DFT results

Formula	Symmetry	Functional	C13 [GPa]	C33 [GPa]	C44 [GPa]	Poisson's ratio (Voigt–Reuss–Hill average)	Longitudinal wave speed cL in a polycrystal [km/s]	Aggregate shear-wave velocity VS [km/s]
BaIn2Sb	P4mm	HSE06	19.71	43.91	20.88	0.269	2.943	1.654